Computed values

According to HSE06+D3(BJ), a neutral Ta self-interstitial (Ta_i) in HfZrTaS6 (space group P312) (27-atom cell) has a mean density of states in a window of roughly ±0.4 eV centred on EF of 0.255 states/eV per atom.